{"formula": "AlAg14Si", "sg": "Amm2", "xc": "r²SCAN", "average Ag Bader charge [e]": -0.06, "average Al Bader charge [e]": 1.04, "average Si Bader charge [e]": -0.18}
{"formula": "Cs6OsP4", "sg": "P63mc", "xc": "r2SCAN+rVV10", "enthalpy of formation [eV/atom]": -0.5}
{"formula": "NaCaTiTaO6", "sg": "Pc", "xc": "r2SCAN shifted to the HSE06 gap", "n∞": 2.15, "high-frequency dielectric constant": 4.60, "refractive index n (λ = 589 nm)": 2.22, "Δn(λ → ∞)": 0.023, "birefringence at a wavelength of 589 nm": 0.027, "Abbe number": 22}
{"formula": "YPt6Cu", "sg": "P4/mmm", "xc": "r²SCAN", "CIELAB lightness L*": 81, "CIE a*": 1, "CIELAB b*": -2, "C*ab": 2}